Computed values

r²SCAN+rVV10 gives AuInI4 (space group P21/m) a mass that the first step gives off as I of 15.5 %.